Crystal & Symmetry & Method & Result \\
\hline
SrCaLaBiO6 & P-4n2 & DFT (r2SCAN) & minimum Bi–O interatomic distance 2.07 Å; minimum Ca–O interatomic distance 2.20 Å; minimum La–O interatomic distance 2.49 Å; minimum Sr–O interatomic distance 2.66 Å \\
Sr2NiMoO6 & Fm-3m & r²SCAN+U & minimum Mo–O interatomic distance 1.91 Å; minimum Ni–O interatomic distance 2.03 Å; minimum Sr–O interatomic distance 2.79 Å \\
BaO2 & Pnma & DFT (r2SCAN) & O–O nearest-neighbor distance 1.47 Å; minimum Ba–O interatomic distance 2.51 Å \\
Ba6Zn7F26 & C2/m & DFT (r2SCAN) & minimum Zn–F interatomic distance 1.94 Å; minimum Ba–F interatomic distance 2.61 Å \\
inverse spinel CuGa2O4 & Imma & DFT (r2SCAN) & minimum Ga–O interatomic distance 1.86 Å; minimum Cu–O interatomic distance 1.97 Å \\
Mo2BC & Cmcm & DFT (r2SCAN) & B–B nearest-neighbor distance 1.82 Å; minimum Mo–C interatomic distance 2.08 Å \\
LiLa2FeO6 & R-3 & r²SCAN+U & minimum Fe–O interatomic distance 1.85 Å; minimum Li–O interatomic distance 2.02 Å; minimum La–O interatomic distance 2.46 Å \\
BaMg3(CO3)4 & R32 & DFT (r2SCAN) & minimum C–O interatomic distance 1.27 Å; minimum Mg–O interatomic distance 2.02 Å; minimum Ba–O interatomic distance 2.60 Å \\
Na2Ga2GeS6 & Fdd2 & DFT (r2SCAN) & minimum Ge–S interatomic distance 2.21 Å; minimum Ga–S interatomic distance 2.25 Å; minimum Na–S interatomic distance 2.81 Å \\
D019 Mg3Sn & - & DFT (r2SCAN) & Mg–Mg nearest-neighbor distance 3.12 Å; minimum Mg–Sn interatomic distance 3.14 Å \\
perovskite KMgF3 & - & DFT (r2SCAN) & minimum Mg–F interatomic distance 1.99 Å; minimum K–F interatomic distance 2.81 Å \\
Be2SnSiP4 & I-4 & DFT (r2SCAN) & minimum Be–P interatomic distance 2.17 Å; minimum Si–P interatomic distance 2.27 Å; minimum Sn–P interatomic distance 2.49 Å \\
SnTe & R3m & r²SCAN+rVV10 & minimum Sn–Te interatomic distance 3.08 Å \\
MgHgO2 & R-3m & DFT (r2SCAN) & minimum Hg–O interatomic distance 1.98 Å; minimum Mg–O interatomic distance 2.12 Å \\
Co2(SeO3)F2 & Pnma & r²SCAN+U & minimum Se–O interatomic distance 1.70 Å; minimum Co–F interatomic distance 2.05 Å \\
Sr2Mg17 & P6_3/mmc & DFT (r2SCAN) & Mg–Mg nearest-neighbor distance 3.03 Å; minimum Sr–Mg interatomic distance 3.63 Å \\
SiSe2 & P21/c & r²SCAN+rVV10 & minimum Si–Se interatomic distance 2.28 Å \\
stillwellite-type PrGeBO5 & P3_1 & DFT (r2SCAN) & minimum B–O interatomic distance 1.45 Å; minimum Ge–O interatomic distance 1.72 Å; minimum Pr–O interatomic distance 2.40 Å \\
cubic PbTiO3 & Pm-3m & DFT (r2SCAN) & minimum Ti–O interatomic distance 1.97 Å; minimum Pb–O interatomic distance 2.78 Å \\
Bi3AlO6 & Cmc2_1 & DFT (r2SCAN) & minimum Al–O interatomic distance 1.75 Å; minimum Bi–O interatomic distance 2.18 Å \\
LiVP2O7 & P2_1 & r²SCAN+U & minimum P–O interatomic distance 1.51 Å; minimum Li–O interatomic distance 1.96 Å; minimum V–O interatomic distance 1.96 Å \\
LuBiO2 & R-3m & DFT (r2SCAN) & minimum Lu–O interatomic distance 2.24 Å; minimum Bi–O interatomic distance 2.39 Å \\
AgSn2As3 & Cc & r²SCAN+rVV10 & minimum Ag–As interatomic distance 2.53 Å; minimum Sn–As interatomic distance 2.58 Å \\
CdBeTe2 & Pna2_1 & r²SCAN+rVV10 & minimum Be–Te interatomic distance 2.44 Å; minimum Cd–Te interatomic distance 2.81 Å \\